Computed values

tetragonal GaAlAgKS4 [I-4, No. 82] was studied in DD-RSH-CAM, where its calculated E_gap equals 3.1 eV.